Computed values

1. TaRhNi4 (space group F-43m), -1.5% biaxial strain in the (001) plane: r2SCAN+rVV10 V/N 11.6 A^3/atom
2. Fe1 Mn2 Sn3 (space group Cmmm, No. 65): HSE12s net magnetic moment μ 1.78 μB per atom
3. Cs2NaGaI4 (space group P2/m): DFT-LDA computed E_g (direct) 3.015 eV
4. CuAgGa2O4 (space group P2/m): r2SCAN meta-GGA computed VBM–CBM gap 0.98 eV
5. CsCl-type rhodium aluminide, uniaxially strained by +2% along [110], zero transverse strain: HSE06 hybrid DFT frequency of the lowest Γ-point optical mode (negative values denote imaginary frequencies) 256.5 cm-1
6. V7Pt (space group I4/mmm): r2SCAN meta-GGA E_f -0.27 eV/atom
7. Hf3VC2Si2 (space group P3m1): DFT-LDA net magnetic moment μ 0.02 μB per atom
8. Au3ZnGa2 (space group P4/mmm): MACE-MPA-0 (machine-learned potential) V/N 17.4 A^3/atom